We ran r²SCAN on an O atom (of a hydroxyl; neighbours Ga at 1.96 Å (which has 5 O), Ga at 1.99 Å (5 O); H at 0.982 Å; 0.98 Å from the defect) at interstitial H (charge -1; as a hydroxyl; nearest metals Ga at 2.6 Å, Zn at 2.6 Å, Ga at 2.7 Å, Zn at 2.7 Å and In at 3.0 Å) in a-InGaZnO4 cooled at a rate of 270 × 10¹² K/s (remark: such values missed their lab check; a learned potential made the glass; it may ionize in a larger cell; metals trap two of the electrons, and in HSE06 such forms are almost never as stable as charge +1; includes a lasting rearrangement of the glass; the sign means little, as η is near 1) and found that its quadrupole coupling C_Q of ¹⁷O is -4.84 MHz and its field-gradient asymmetry η is 0.96.